Calculations on RbBr(100) [Fm3̄m] on top of WSe₂(0001) [P6₃/mmc] with r2SCAN+rVV10 yield a work of separation W_sep of 0.230 J/m2, a shortest interatomic distance across the interface of 3.63 angstrom and a dipole-induced potential shift at the interface of -0.166 eV.
With r2SCAN+rVV10, we obtain for Pm-3m ScPt(110) on P-3m1 Tm2O2S(0001) (remark: this method failed a lab check: work of separation) a work of separation W_sep of 1.60 J/m2.